Simulation summary

defect complex of an oxygen vacancy and an added hydrogen atom near the a-Al2O3/a-In3GaZn2O8 heterointerface, depth in a-In3GaZn2O8 = 0.4 Å, relative to interface 1 by HSE06 (remark: one site in one model; the passivant doesn't stay bonded at the defect; its depth differs with its charge) => total spin moment in charge state +3 0.00 μ_B, shortest bond length of the H atom, to O, charge state +3 0.960 Å, intrinsic atomic orbital charge, H atom, q = +3 0.39 e
InGaZnO4 in non-crystalline form, reaction Ga-O + HF → Ga-F + H-O of one molecule with one Ga-O bond, at one 1.91 Å bond picked for a low transition state, with the attacked Ga bonded to 5 O, and the leaving O to 2 Ga and 1 In at angles of 104° and 105° to the bond, before the molecule comes by r2SCAN+rVV10 (remark: a learned potential made the glass) => q_Bader(attacked Ga) 1.94 e, q_Bader(leaving O) -1.28 e
Si(111) surface with each topmost Si atom bonded to one H atom, etch step (*Si)GeHCl2 + HF(g) + H2O(g) → *SiH + GeHCl2F(g) + H2O(g) (HF breaking the last Ge-Si back bond, with H2O as the proton's relay), 1.15 nm² surface cell by transition-state theory on rev-vdW-DF2//r2SCAN+rVV10 (remark: r2SCAN+rVV10 missed its lab check on barriers) => log10 k (k in s⁻¹, reaction from the adsorbed state, 25 °C) -22.2, log10 k (k in s⁻¹, reaction from the adsorbed state, 250 °C) -8.0, log10 k (k in s⁻¹, reaction from the adsorbed state, 600 °C) -0.5
single gas-phase pair of neutral Li and Pb atoms, lowest potential curve found, separated-atom asymptote set to zero by scalar-relativistic MP2 (remark: not checked against measurements; lacks spin-orbit coupling, which matters here) => energy relative to the separated atoms at R = 1.3 Å 13.12 eV, energy relative to the separated atoms at R = 1.4 Å 9.113 eV, energy relative to the separated atoms at R = 1.5 Å 6.149 eV, energy relative to the separated atoms at R = 1.6 Å 3.956 eV, energy relative to the separated atoms at R = 1.8 Å 1.166 eV, energy relative to the separated atoms at R = 2 Å -0.304 eV